[DFT-r2SCAN] In₃Sr₉N₂ (space group #164): incompressibility = 29 GPa
[DFT-r2SCAN] In₂ZnRh₃ (space group #123): incompressibility = 180 GPa
[DFT-r2SCAN] Ga₃AgPt₄Ba₂ (space group #115): incompressibility = 95 GPa
[DFT-r2SCAN] Mg₇Ca₂Ba₃ (space group #166): incompressibility = 22 GPa
[r²SCAN+rVV10] HoKS₂ (space group #166): incompressibility = 51 GPa
[DFT-r2SCAN] Sc6CP2Se3 (space group C2/m): incompressibility = 98 GPa
[DFT-r2SCAN] Sn₂Au₃Pd₂ (space group #12): incompressibility = 117 GPa
[DFT-r2SCAN] Pd₅YLaGe₂ (space group #123): incompressibility = 119 GPa
[DFT-r2SCAN] AgSr₂O₂F₂ (space group #139): incompressibility = 91 GPa
[DFT-r2SCAN] USr₃O₆ (space group #14): incompressibility = 102 GPa
[DFT-r2SCAN] BiIn2IrO8 (space group Cmmm): incompressibility = 173 GPa
[r²SCAN+U] BaYCuFeO5 (space group P4mm): incompressibility = 123 GPa